Simulation summary

Compound & Space group & Case & Functional & Result \\
\hline
WTaRh$_6$ & P$\bar{6}$m2 & - & vdW-DF2 & near-Fermi-level density of states (DOS, window half-width ≈ 0.2 eV) 0.701 states/eV per atom \\
Mg$_2$HgZn$_2$Te$_5$ & R3m & - & PBEsol & Debye temperature from elastic wave velocities 176.7 K \\
CaMg$_2$Pt$_2$ & I4/mmm & - & r²SCAN & intrinsic resistivity at 300 K 8.1 uOhm cm \\
FeCu$_3$C$_6$N$_6$ & P$\bar{3}$1m & - & r²SCAN & average volume per atom 16.0 A^3/atom \\
Cs$_2$SrCd$_2$S$_4$ & C2/m & - & r²SCAN & calculated density 4.245 g/cm³; mean nearest-neighbour distance 2.815 Å; a-axis lattice constant 16.41 Å; length of lattice vector b 4.318 Å; cell length c 8.243 Å; interaxial angle β in the conventional cell 108.9 deg \\
ordered Ga$_{0.2}$Al$_{0.8}$P & I$\bar{4}$m2 & on the lattice of GaAl4As5 & HSE06 & calculated band-gap energy 2.47 eV \\
HfTiSe$_2$Te$_2$ & P3m1 & -2% biaxial strain in the (0001) plane & r2SCAN+rVV10 & (0001) out-of-plane strain 1.237 % \\
ordered Sn$_{0.5}$Ge$_{0.25}$Si$_{0.25}$ & P$\bar{6}$m2 & - & HSE06 & lowest zone-center optical phonon frequency (negative if imaginary) 39.61 1/cm \\
PbNb2O6 & C2/m & -3% biaxial strain in the (001) plane & r2SCAN+rVV10 & strain energy E$_s$ 15.83 meV atom⁻¹; average in-plane stress (tensile positive) -5.707 GPa \\
CsGeSbCl6 & P312 & - & r²SCAN & lowest zone-center optical phonon frequency (negative if imaginary) -116.6 1/cm; average high-frequency dielectric constant 3.163; orientationally averaged refractive index in the long-wavelength limit 1.779; extraordinary minus ordinary refractive index -0.229 \\
YScIn2N4 & Cmmm & - & HSE06 & ΔE$_f$ -0.80 eV/atom \\
tetragonal AgGaS$_2$ & - & -0.75% uniaxial strain along [001] & r²SCAN & average lateral strain 0.292 % \\